Computed values

formula; space group; method; maximum SHG coefficient d for parallel pump and harmonic polarizations at 2090 nm [pm/V]; powder d_eff (λ = 2090 nm) [pm/V]; NLO FOM d²/n³ (phase-matched, 2090 nm) [pm²/V²]; maximum phase-matched effective nonlinear coefficient at 2090 nm [pm/V]
GaSe; P-6m2; at 2090 nm, r²SCAN carried to HSE06's gap by Miller's rule; 26.09; 18.00; 30.316; 23.74